Calculated properties

With HSE06, we obtain for the (110) surface of TiV₂Ir (F4̄3m) (d_slab = 8.5 Å) a calculated band-gap energy of 0.00 eV. With HSE06, we obtain for the (311) surface of L12 CrPt₃ (Pm3̄m) (d_slab = 4.7 Å) a calculated band-gap energy of 0.00 eV. With HISS, we obtain for the (100) surface of InGaNSb (Pmn21) (11.5 Å film) a calculated band-gap energy of 1.01 eV. Calculations on the (010) surface of ErSeO₃Cl (Pnma) (d_slab = 6.9 Å) with HSEsol (remark: doubtful) yield a calculated band-gap energy of 5.22 eV. With HSE06, we obtain for Sr₄Ru₂CoNiSi₄ (I4̄2m) a calculated band-gap energy of 0.00 eV. Calculations on the (001) surface of Ni₃Al (Pmmn) (d_slab = 4.3 Å) with HSE06 yield a calculated band-gap energy of 0.00 eV. Experimentally, bulk Ni3Al (phase not stated) has a band gap of 0 eV (metallic, no gap). Calculations on the (010) surface of Y₃Au₂Ge₄ (C2/m) (d_slab = 4.4 Å) with PBEsol yield a calculated band-gap energy of 0.00 eV. Calculations on Ba₈Zn₄N₄SbAs₂P (Cm) with HSE06 yield a calculated band-gap energy of 1.29 eV. Calculations on the (11-20) surface of SnGeSeTe (R3m) (4.2 Å film) with HSEsol yield a calculated band-gap energy of 1.38 eV. With SOGGA, we obtain for Pt3Ag2 (C2/m) a calculated band-gap energy of 0.00 eV. Calculations on the (110) surface of Ba₅Zn₄Ga (P4/mmm) (d_slab = 11.3 Å) with HISS yield a calculated band-gap energy of 0.00 eV. Calculations on Mg5IrPd4 (P4/mmm) with r²SCAN yield a calculated band-gap energy of 0.00 eV.